First-principles data

r2SCAN gives a neutral P vacancy (site 2 of 2) in Zr4P3S [R-3m] (32-atom cell) a mean outward displacement of first-shell atoms from the defect site of 0.159 angstrom and a maximum host-atom displacement of 0.202 angstrom.
r2SCAN predicts that a neutral Cu vacancy in AgCu2 [Fd-3m] (24-atom cell) has a mean outward displacement of first-shell atoms from the defect site of -0.072 angstrom and a maximum host-atom displacement of 0.082 angstrom.
r2SCAN+rVV10 gives a neutral Ta vacancy (VTa) (site 1 of 2) in triclinic Ta₂WMoSe₈ [P1] (24 atoms/cell) a mean outward displacement of first-shell atoms from the defect site of 0.039 angstrom and a maximum host-atom displacement of 0.435 angstrom.
r2SCAN gives neutral Ga on the Sn site (GaSn) in hexagonal Y₆GaSn₂ [P-62m] (27 atoms/cell) a mean outward displacement of first-shell atoms from the defect site of -0.054 angstrom and a maximum host-atom displacement of 0.098 angstrom.
r2SCAN gives neutral vanadium on the Fe site in orthorhombic V₂FeGa [Ama2] (32 atoms/cell) a mean outward displacement of first-shell atoms from the defect site of 0.011 angstrom and a maximum host-atom displacement of 0.051 angstrom.
r2SCAN predicts that a neutral Al vacancy (VAl) (next to 9 Al and 3 Zn) in rhombohedral Zn₂Ga₃Al₆ [R-3m] (44 atoms/cell) (remark: doubtful: the cell, or its vacuum, may be too small for this result) has a mean outward displacement of first-shell atoms from the defect site of -0.041 angstrom.
r2SCAN predicts that a neutral Ru vacancy (site 2 of 3) in Ti5Ru3CoCu3 [P4mm] (48-atom cell) has a mean outward displacement of first-shell atoms from the defect site of -0.018 angstrom and a maximum host-atom displacement of 0.092 angstrom.
PBEsol gives a neutral P vacancy (VP) (site 1 of 4) in triclinic Nb₈AsP₇ [P1] (32 atoms/cell) a mean outward displacement of first-shell atoms from the defect site of 0.011 angstrom and a maximum host-atom displacement of 0.051 angstrom.
PBEsol gives neutral Eu on the Zn site (EuZn) (5-fold site) in tetragonal EuZn₂Sn₂ [P4/nmm] (30 atoms/cell) a mean outward displacement of first-shell atoms from the defect site of 0.269 angstrom and a maximum host-atom displacement of 0.533 angstrom.
r2SCAN predicts that a neutral Si vacancy (VSi) (site 2 of 4) in tetragonal SnSi₇Ge₈ [P-42m] (32 atoms/cell) has a mean outward displacement of first-shell atoms from the defect site of 0.169 angstrom and a maximum host-atom displacement of 0.181 angstrom.
r2SCAN predicts that a neutral Hf vacancy (VHf) (next to 10 Cu, 2 Ga and 2 Hf) in orthorhombic Hf₂Cu₃Ga [Fmmm] (36 atoms/cell) has a mean outward displacement of first-shell atoms from the defect site of -0.046 angstrom and a maximum host-atom displacement of 0.397 angstrom.
r2SCAN gives neutral Ga on the Sc site (GaSc) in tetragonal Sc₂CoNiGa₁₀ [P4/mmm] (28 atoms/cell) a mean outward displacement of first-shell atoms from the defect site of -0.004 angstrom and a maximum host-atom displacement of 0.098 angstrom.
r2SCAN predicts that a neutral Rh vacancy (VRh) (next to 3 Ga, 4 La and 3 Rh) in monoclinic La₃Rh₄Ga₂ [C2/m] (27 atoms/cell) has a mean outward displacement of first-shell atoms from the defect site of -0.014 angstrom and a maximum host-atom displacement of 0.194 angstrom.
r2SCAN predicts that a neutral Ge-on-Pt antisite (site 2 of 2) in Ba2Pt6SnGe [C2/m] (30-atom cell) has a mean outward displacement of first-shell atoms from the defect site of -0.016 angstrom and a maximum host-atom displacement of 0.215 angstrom.
r2SCAN predicts that neutral Sc on the Zn site (ScZn) in rhombohedral Sc₄PdZnAl₂ [R-3m] (32 atoms/cell) has a mean outward displacement of first-shell atoms from the defect site of 0.117 angstrom and a maximum host-atom displacement of 0.125 angstrom.
r2SCAN gives neutral N on the C site (NC) in trigonal Hf₄Ti₂CN₅ [P3m1] (48 atoms/cell) a mean outward displacement of first-shell atoms from the defect site of 0.009 angstrom and a maximum host-atom displacement of 0.026 angstrom.
r2SCAN predicts that a neutral Ti-on-Hf antisite in HfTiAl4 [F-43m] (48-atom cell) has a mean outward displacement of first-shell atoms from the defect site of -0.014 angstrom and a maximum host-atom displacement of 0.019 angstrom.
r2SCAN gives a neutral Rb vacancy in Cs3RbCu2P2 [Pm] (32-atom cell) a mean outward displacement of first-shell atoms from the defect site of -0.092 angstrom and a maximum host-atom displacement of 0.834 angstrom.
r2SCAN+D3(BJ) gives a neutral Se vacancy (next to 2 Al and 1 P) in AlPSe3 [C2/m] (30-atom cell) a mean outward displacement of first-shell atoms from the defect site of 0.128 angstrom and a maximum host-atom displacement of 0.522 angstrom.
r2SCAN gives neutral Cu on the Ga site (CuGa) in hexagonal LaCu₂Ga₃ [P6/mmm] (36 atoms/cell) a mean outward displacement of first-shell atoms from the defect site of -0.052 angstrom and a maximum host-atom displacement of 0.103 angstrom.
r2SCAN predicts that a neutral In vacancy (VIn) (site 2 of 2) in orthorhombic In₃Al₂N₅ [Imm2] (30 atoms/cell) has a mean outward displacement of first-shell atoms from the defect site of 0.139 angstrom and a maximum host-atom displacement of 0.294 angstrom.
r2SCAN predicts that a neutral La vacancy (VLa) in tetragonal LaAgCuGe₂ [I-4m2] (25 atoms/cell) has a mean outward displacement of first-shell atoms from the defect site of -0.010 angstrom and a maximum host-atom displacement of 0.056 angstrom.
r2SCAN gives a neutral Ti vacancy (VTi) in tetragonal TiNi₅As [P4/mmm] (28 atoms/cell) a mean outward displacement of first-shell atoms from the defect site of -0.038 angstrom and a maximum host-atom displacement of 0.045 angstrom.
r2SCAN predicts that neutral Pb on the S site (PbS) in trigonal MgPb₂S₂Se [P-3m1] (24 atoms/cell) has a mean outward displacement of first-shell atoms from the defect site of 0.150 angstrom and a maximum host-atom displacement of 0.284 angstrom.